Computed values

When a pair made of a H interstitial defect and a B-on-C substitution in 4H-SiC (4H polytype, charge 0, Cs symmetry, atom: the defect's B, with 1 H and 4 Si as neighbours) is calculated with r2SCAN meta-GGA, the Einstein wavenumber ν̃_E in the stiffest direction with the remaining atoms held fixed is 979 cm-1, the single-atom vibrational frequency along the axis of intermediate stiffness with all other atoms frozen is 803 cm-1 and the ν̃_E (softest axis, all other atoms fixed) is 617 cm-1.

We ran r2SCAN meta-GGA on a pair made of a H interstitial defect and a F interstitial defect in α-quartz SiO2 [P3221] (charge 0, C1 symmetry, atom: the defect's F, with 1 Si as neighbours) and found that its Einstein wavenumber ν̃_E in the stiffest direction with the remaining atoms held fixed is 705 cm-1, its single-atom vibrational frequency along the axis of intermediate stiffness with all other atoms frozen is 288 cm-1 and its ν̃_E (softest axis, all other atoms fixed) is 267 cm-1.

We ran r2SCAN meta-GGA on a Cl interstitial defect in Si (charge +1, C2 symmetry, atom: the defect's Cl, with 2 Si as neighbours) (remark: further local modes may be missing) and found that its Einstein wavenumber ν̃_E in the stiffest direction with the remaining atoms held fixed is 409 cm-1, its single-atom vibrational frequency along the axis of intermediate stiffness with all other atoms frozen is 229 cm-1, its ν̃_E (softest axis, all other atoms fixed) is 83 cm-1 and its Einstein frequency along the stiffest axis (all other atoms fixed, 64-site supercell, single k-point) is 407 cm-1.

We ran r2SCAN meta-GGA on a pair made of an O-site vacancy and a Si-on-Hf substitution in baddeleyite-type HfO2 (charge -1, at a 3-fold site of O, C1 symmetry, atom: the defect's Si, with 2 O and 1 Hf as neighbours) and found that its Einstein wavenumber ν̃_E in the stiffest direction with the remaining atoms held fixed is 478 cm-1, its single-atom vibrational frequency along the axis of intermediate stiffness with all other atoms frozen is 421 cm-1 and its ν̃_E (softest axis, all other atoms fixed) is 263 cm-1.

When the N self-interstitial in beta-Si3N4 (charge +2, Cs symmetry, atom: the defect's N, with 1 N and 1 Si as neighbours) is calculated with r2SCAN meta-GGA, the Einstein wavenumber ν̃_E in the stiffest direction with the remaining atoms held fixed is 1494 cm-1, the single-atom vibrational frequency along the axis of intermediate stiffness with all other atoms frozen is 337 cm-1 and the ν̃_E (softest axis, all other atoms fixed) is 328 cm-1.